HCl* → Cl* + H* on Si-terminated IrSi(011) (b < a < c setting) with 12.7 F/nm² preadsorbed, 1.57 nm² cell / harmonic transition-state theory on r2SCAN+rVV10//rev-vdW-DF2 (remark: the same calculation in rev-vdW-DF2 missed its lab check on clean surfaces' barriers; the surface itself rearranges; the layer rearranges into a lower form than its reference; the layer has a lower arrangement that the search missed; counts from the reactant's rearranged layer; the search may have missed a lower arrangement of the layer; may include a further rebuilding of the surface; the layer is metastable; only an estimate, as no saddle converged) / log10 of the rate constant of the forward reaction in s⁻¹ at 200 °C 13.0 / log10 of the rate constant of the forward reaction in s⁻¹ at 300 °C 13.1 / log10 of the rate constant of the forward reaction in s⁻¹ at 400 °C 13.1
InMe3 adsorbed on β-Si3N4(0001) with 6.0 Si-H and 6.0 NH per nm², coverage 0.67 per nm², intact / RPBE-D3//r2SCAN+rVV10 (remark: not checked against measurements) / E_slab+ads − E_slab − E_ads,free -0.72 eV